Within RPBE//r2SCAN+rVV10, the reaction Al* + 3 F* + 2 H(Me2amd)(g) → Al vacancy + AlF(Me2amd)2(g) + 2 HF(g) (Me2amd = N,N'-dimethylacetamidinate) at a top Al atom (originally bonded to 2 O and 2 F) on amorphous-phase Al2O3, θ(F) = 7.2 nm⁻² (1.11 nm^2 surface supercell) (remark: r2SCAN+rVV10 missed its lab check on which materials etch; one patch of a glass that a learned potential made; the surface is metastable, as it has a lower form) is found to have an overall energy of reaction per atom etched of 2.28 eV.
The reaction Al* + 3 F* + 3 HCl(g) → Al vacancy + AlCl3(g) + 3 HF(g) at a top Al atom (originally bonded to 5 F) on amorphous AlF3 (1.39 nm^2 surface supercell) was studied in r2SCAN+rVV10 (remark: this method missed its lab check on which materials etch; one site of one small amorphous model), where its overall energy of reaction per atom etched equals 5.06 eV.